Calculated properties

KMg3CdP3 (Pmm2, no. 25) by HSE06 => calculated band gap 1.8 eV
KBaSb (110) surface (F-43m, no. 216), 14.4 Å film by MGGAC => calculated smallest direct gap 1.708 eV
IrPS3Se (C2/m, no. 12), free-standing 2D crystal, 1 layer by HISS+SOC => calculated band gap 3.2 eV
Mg2Si (magnesium silicide) (P-62m, no. 189), (10-10) face, 6.1 Å film by mTASK => work function 3.6 eV